Compound & Space group & Case & Method & Result \\
\hline
intermetallic Zn$_{2}$InAl$_{2}$ & I4/mmm, No. 139 & - & PET-MAD-S 1.6 (machine-learned potential) & lowest optical phonon at the zone centre (negative if imaginary) 49.95 cm⁻¹ \\
zirconium tantalum nitride ZrTa$_{2}$N & P4/nmm, No. 129 & - & PET-OMAD-S (machine-learned potential) & lowest optical phonon at the zone centre (negative if imaginary) 70.97 cm⁻¹ \\
Ge2Si3C2 & R3m & at 4 GPa & GGA-PBEsol & lowest optical phonon at the zone centre (negative if imaginary) 29.93 cm⁻¹ \\
CuIn$_{2}$AsSe$_{2}$ & I$\bar{4}$m2, No. 119 & biaxially strained by +3% in the (001) plane & BEEF-vdW & lowest optical phonon at the zone centre (negative if imaginary) 43.69 cm⁻¹ \\
Pb$_{2}$In$_{2}$STe$_{4}$ & R3m, No. 160 & cell parameters taken from Pb$_{2}$Bi$_{2}$STe$_{4}$ & rVV10 & lowest optical phonon at the zone centre (negative if imaginary) -31.42 cm⁻¹ \\
Hf2RuPd & Fm-3m & - & HSE06 hybrid DFT & lowest optical phonon at the zone centre (negative if imaginary) 107.4 cm⁻¹ \\
intermetallic ZrPtNi$_{4}$ & F$\bar{4}$3m, No. 216 & P = 7.5 GPa & MACE-MPA-0 (machine-learned potential) & lowest optical phonon at the zone centre (negative if imaginary) 112.0 cm⁻¹ \\
thallium gallium aluminum arsenide TlGa$_{2}$AlAs$_{4}$ & I$\bar{4}$2m, No. 121 & - & GGA-PBEsol & lowest optical phonon at the zone centre (negative if imaginary) 51.91 cm⁻¹ \\
V3Mo3Ni2 & R32 & - & PET-OMat-S (machine-learned potential) & lowest optical phonon at the zone centre (negative if imaginary) 134.3 cm⁻¹ \\
TaPd2 & I4/mmm & - & r2SCAN meta-GGA & lowest optical phonon at the zone centre (negative if imaginary) 126.2 cm⁻¹ \\
ZrPd2In & Fm-3m & - & HSE06 hybrid DFT & lowest optical phonon at the zone centre (negative if imaginary) 72.44 cm⁻¹ \\
SrPtAs$_{2}$O$_{8}$ & C2/m, No. 12 & - & GGA-PBEsol & lowest optical phonon at the zone centre (negative if imaginary) 18.37 cm⁻¹; mean electronic relative permittivity 4.168; long-wavelength refractive index (mean over directions) 2.042 \\